Calculated properties

At the PET-MAD-S 1.6 (machine-learned potential) level, HfTi2Al4 [I4/mmm] shows an elastic stiffness coefficient c44 of 74.54 GPa, a Poisson's ratio (Hill) of 0.226, a polycrystalline longitudinal elastic wave velocity v_l of 6.148 km/s, a S-wave velocity of the polycrystalline material of 3.656 km/s and a Debye temperature from elastic constants of 470.1 K. At the DFT (PBEsol) level, A15 Mo3Ge [Pm-3n, No. 223] shows an electronic density of states near the Fermi level (within about 0.4 eV) of 0.481 states/eV per atom, an isotropic shear modulus μ (Hill approximation) of 129.3 GPa, a modulus of elasticity (Hill average) of 332.5 GPa, an elastic stiffness coefficient c11 of 471.7 GPa, an elastic stiffness coefficient c12 of 152.3 GPa and an elastic stiffness coefficient c44 of 112.2 GPa.